Task: estimate the r2SCAN+rVV10 result for the (151) surface of Mg3In4 (Cmmm).
Answer: surface formation energy 0.65 J/m²

Task: estimate the r2SCAN result for niobium germanium carbide MAX phase (No. 194).
Answer: magnetization M 0.00 μB/atom

Task: estimate the r2SCAN+rVV10 result for Ni1 Pd1 Te1 (No. 129).
Answer: calculated electronic band gap 0.00 eV

Q: What does r2SCAN+rVV10 give for the (101) surface of AlSbO4 (P-421m)?
A: The surface formation energy is 1.72 J/m².

Task: estimate the HSE06 result for Ca3 O1 Sn1 (No. 194).
Answer: calculated electronic band gap 0.80 eV

Q: What does r2SCAN give for the (0 0 1) surface plane of Be1 Ge1 N40 Si29 (No. 1)?
A: The surface formation energy is 2.60 J/m².

Task: estimate the r2SCAN+rVV10 result for Rb2MgBr4 (I4/mmm).
Answer: magnetization M 0.00 μB/atom

Q: What does r2SCAN give for Ba1 K4 O4 Sr1 (No. 164)?
A: The shear modulus is 17 GPa and the Young's modulus (Y) is 44 GPa.

Task: estimate the r2SCAN result for N1 Na1 S1 Si1 (No. 29).
Answer: shear modulus 47 GPa and Young's modulus (Y) 116 GPa

Task: estimate the r2SCAN result for Co2 Cu1 In1 Sn2 Ta2 Ti1 (No. 44).
Answer: ρ 9.94 g/cm3, E<sub>hull</sub> (compound itself excluded from the hull) 65 meV/atom and E<sub>coh</sub> per atom 4.94 eV per atom

Q: What does r2SCAN+rVV10 give for O6 Pb3 Ti1 (No. 9)?
A: The ρ is 8.12 g/cm3 and the E<sub>coh</sub> per atom is 4.93 eV per atom.

Task: estimate the r2SCAN result for KTaO2 (P63/mmc).
Answer: E<sub>f</sub> -2.30 eV per atom

Q: What does r2SCANh give for Ag2 Lu4 Na3 O10 Y1 (No. 166)?
A: The calculated electronic band gap is 3.90 eV.

Q: What does r2SCAN give for the (1 0 0) surface plane of yttrium platinum antimonide (No. 216)?
A: The ionization potential (semilocal DFT) is 3.89 eV and the E<sub>vac</sub> − E<sub>CBM</sub> (semilocal DFT) is 3.43 eV.

Task: estimate the r2SCAN result for B2 Na1 O6 V1 (No. 36).
Answer: E<sub>f</sub> -2.48 eV per atom

Task: estimate the r2SCAN result for MgTa2F12 (I41/amd).
Answer: calculated electronic band gap 6.66 eV